Simulation summary

Task: estimate the PET-MAD-S 1.6 (machine-learned potential) result for Na$_{2}$HfF$_{6}$ in P$\bar{3}$1m, No. 162.
Answer: ΔH$_{f}$ -3.67 eV/atom